SevenNet-l3i5 (machine-learned potential) gives FeS$_{3}$U [Cmcm, no. 63] (uniaxial strain ε = +0.8% along [001]) an atomic volume of 16.7 Å³/atom. optB88-vdW gives Ge<sub>3</sub>S<sub>4</sub>Te<sub>2</sub> [C2/m] an atomic volume of 25.7 Å³/atom.